DFT results

Formula; Space group; System; Functional; Lowest optical phonon at the zone centre (negative if imaginary) [cm⁻¹]
C14H16Cu2N8S4; P-1; pressure: 2 GPa; r²SCAN+D3(BJ); 70.51
Mn2CoPd; P4/mmm; -; PBEsol; 137.5
AgCu2AsSe4; I-42m; -; HSE06; 27.19
Bi2SbS4; Imma; -; HSE06; -180.2
Hf3Zr3CoSb2; P-62m; -; SG4; 89.64
VRuGa; P6_3/mmc; -; HSE06; -132.3
In6GaSb7; R3; -; MACE-MPA-0 (machine-learned potential); 48.32
AlIrLi2; I4/mmm; -; PET-OMat-S (machine-learned potential); 132.7